[LDA] alpha-cristobalite GeO₂, neutral Ge vacancy, 24-atom cell: net spin magnetization integrated over the cell = 4 μ_B, maximum atom-resolved spin moment = 0.949 μ_B
[r2SCAN] BaSrFe₂O₆ (P4/mmm, tetragonal), neutral Sr vacancy, 40-atom cell (remark: doubtful: two programs disagree under PBEsol): net spin magnetization integrated over the cell = 30.94 μ_B
[PBEsol] BaCoSe₂O₈ (R-3, rhombohedral), substitutional S impurity at the O site (4-fold site), 1 in 24: net spin magnetization integrated over the cell = 9 μ_B, maximum atom-resolved spin moment = 2.528 μ_B
[HISS] Cd₂Zn₂Se₃Te (R3m, rhombohedral), substitutional Cu impurity at the Cd site (site 1 of 2), 1 in 8 (remark: doubtful): net spin magnetization integrated over the cell = 0.000 μ_B, maximum atom-resolved spin moment = 0.118 μ_B
[PBEsol] pseudobrookite-type Al₂TiO₅, substitutional Zn impurity at the Ti site, 1 in 6 (remark: doubtful: the moment doesn't fit the electron count, so bands are partly filled on this k-mesh): net spin magnetization integrated over the cell = 0.887 μ_B, maximum atom-resolved spin moment = 0.145 μ_B
[vdW-DF-cx+U] cubic Y₂O₃ (Ia-3, cubic), substitutional vanadium impurity at the Y site (site 1 of 2), 1 in 16: net spin magnetization integrated over the cell = 2.001 μ_B, maximum atom-resolved spin moment = 1.962 μ_B
[r2SCAN] wurtzite-stannite Cu₂ZnSiSe₄, substitutional Bi impurity at the Si site, 1 in 4: net spin magnetization integrated over the cell = 0.926 μ_B, maximum atom-resolved spin moment = 0.100 μ_B
[r2SCAN] zinc-blende BeSe (F-43m), Bi substituting for Se, 1 in 27: net spin magnetization integrated over the cell = 1 μ_B, maximum atom-resolved spin moment = 0.179 μ_B